With r2SCAN+rVV10, we obtain for MnP-type ruthenium monophosphide a ρ of 8.20 g/cc, an energy relative to the most stable decomposition products of -32 meV atom⁻¹, an atomisation energy per atom of 5.76 eV/atom and a N(EF) of 0.19 per eV per atom. In experiments on it, the density is 8.194 g/cm³ (x-ray).

With r²SCAN, we obtain for YTiN (C2) a ρ of 5.07 g/cc, an energy relative to the most stable decomposition products of 64 meV atom⁻¹, an atomisation energy per atom of 5.85 eV/atom and a N(EF) of 0.44 per eV per atom.

Calculations on Nb₅Rh₄B₆ (Cc) with r²SCAN yield a ρ of 8.88 g/cc, an atomisation energy per atom of 6.75 eV/atom and a N(EF) of 0.396 per eV per atom.

Calculations on ScFeRu₂B₂ (P-6m2) with r²SCAN yield a ρ of 7.13 g/cc, an energy relative to the most stable decomposition products of 639 meV atom⁻¹, an atomisation energy per atom of 5.56 eV/atom and a N(EF) of 0.29 per eV per atom.